First-principles data

| formula | symmetry | system | method | remark | result |
|---|---|---|---|---|---|
| MoTi | R-3m | - | AM05 | - | density of states N(E) averaged over approximately E_F ± 0.2 eV 1.262 states/eV per atom; average v_F 4.257 10⁵ m/s |
| Co2NCl | P3m1 | - | DFT (PBEsol) | - | density of states N(E) averaged over approximately E_F ± 0.2 eV 0.979 states/eV per atom; average v_F 1.458 10⁵ m/s; spin polarization near the Fermi level -37.64 %; maximum spin magnetic moment on a single atom 1.601 μ_B |
| ReW3 | P4/mmm | - | LDA (VWN) | - | density of states N(E) averaged over approximately E_F ± 0.2 eV 0.664 states/eV per atom; average v_F 5.547 10⁵ m/s |
| Al3Cu2Ru5 | P2/m | at 15 GPa | DFT (PBEsol) | - | density of states N(E) averaged over approximately E_F ± 0.2 eV 0.953 states/eV per atom |
| SnPbSe2Te | R3m | - | r2SCAN+rVV10 | - | density of states N(E) averaged over approximately E_F ± 0.2 eV 0.328 states/eV per atom |
| NiZr6Te2 | P-62m | +1.2% biaxial strain in the (0001) plane | LAK | - | density of states N(E) averaged over approximately E_F ± 0.2 eV 0.526 states/eV per atom |
| CrWNbN3 | P3m1 | - | r2SCAN+rVV10 | not the ground state; doubtful | density of states N(E) averaged over approximately E_F ± 0.2 eV 0.629 states/eV per atom |
| TaWS3Se | P3m1 | - | r2SCAN meta-GGA | - | density of states N(E) averaged over approximately E_F ± 0.2 eV 0.389 states/eV per atom |
| Ag2Mg | Immm | - | r2SCAN meta-GGA | - | density of states N(E) averaged over approximately E_F ± 0.2 eV 0.289 states/eV per atom; average v_F 12.85 10⁵ m/s |
| InAl3 | P-6m2 | - | WC | doubtful | density of states N(E) averaged over approximately E_F ± 0.2 eV 0.433 states/eV per atom; average v_F 11.62 10⁵ m/s |
| Pt5NiGe3Si | Amm2 | -3% uniaxial strain along [100] | DFT (PBEsol) | - | density of states N(E) averaged over approximately E_F ± 0.2 eV 0.428 states/eV per atom; strain energy 9.342 meV/atom; σ_uniaxial (tensile > 0) -6.394 GPa |
| CsCl-type RuSc | - | - | DFT (PBE) | - | density of states N(E) averaged over approximately E_F ± 0.2 eV 0.873 states/eV per atom; average v_F 5.411 10⁵ m/s |
| TiN | P6_3/mmc | on the lattice of MoN | DFT (PBE) | - | density of states N(E) averaged over approximately E_F ± 0.2 eV 0.554 states/eV per atom |
| FeTi | Pm-3m | +1.2% biaxial strain in the (001) plane | DFT (PBEsol) | - | density of states N(E) averaged over approximately E_F ± 0.2 eV 0.301 states/eV per atom; average v_F 4.496 10⁵ m/s; strain energy 5.246 meV/atom; average in-plane stress (tensile positive) 5.517 GPa |
| NbZrSrBaO6 | F-43m | - | DFT (PBE) | - | density of states N(E) averaged over approximately E_F ± 0.2 eV 0.202 states/eV per atom |
| AlInO3 | Pm-3m | - | DFT (PBE) | - | density of states N(E) averaged over approximately E_F ± 0.2 eV 0.268 states/eV per atom |
| Se | C2/m | at 4.5 GPa | DFT (PBEsol) | doubtful: the k-mesh, or the interpolation on it, may be too coarse | density of states N(E) averaged over approximately E_F ± 0.2 eV 0.133 states/eV per atom |
| Sn2InPd | P-3m1 | - | DFT (PBEsol) | - | density of states N(E) averaged over approximately E_F ± 0.2 eV 0.407 states/eV per atom; average v_F 7.322 10⁵ m/s |
| B2 AlIr | - | at 4 GPa | DFT (PBE) | doubtful | density of states N(E) averaged over approximately E_F ± 0.2 eV 0.241 states/eV per atom |
| AlSi2O6 | C222 | -1% biaxial strain in the (001) plane | DFT (PBEsol) | - | density of states N(E) averaged over approximately E_F ± 0.2 eV 0.688 states/eV per atom; strain energy 0.967 meV/atom; average in-plane stress (tensile positive) -0.797 GPa |
| Ni2Ge | P6_3/mmc | at 10 GPa | PBEsol+SOC | doubtful: the average over energy may be far from the value at the Fermi level itself, and can even change the other way | density of states N(E) averaged over approximately E_F ± 0.2 eV 0.594 states/eV per atom |
| NbHfSi2 | Immm | - | optB88-vdW | - | density of states N(E) averaged over approximately E_F ± 0.2 eV 0.401 states/eV per atom; average v_F 6.314 10⁵ m/s |
| Ni2Co2As3P | Pmm2 | at 20 GPa | revTPSS | - | density of states N(E) averaged over approximately E_F ± 0.2 eV 0.530 states/eV per atom |
| PdPt3GeSi3 | Pm | -1.5% biaxial strain in the (010) plane | r2SCAN meta-GGA | - | density of states N(E) averaged over approximately E_F ± 0.2 eV 0.227 states/eV per atom |